First-principles data

KNaRu₃As₃ (P4mm, no. 99)
functional: GGA-PBEsol
ρ: 6.09 g/cm^3
DOS(EF): 0.41 per eV per atom